* Bi₃AsTe₆ [Pm]: HSE06 calculated minimum direct band gap 0.77 eV
* Mg₂Ni₃Sn₂ [R3m]: r2SCAN+rVV10 magnetization M 0.00 μ_B/atom
* Y3In5 [Cmcm]: r2SCAN calculated band-gap energy 0.00 eV
* Sc₂Ru₁₂P₇ [P6̄]: linear response in r2SCAN electron-phonon coupling constant λ 0.46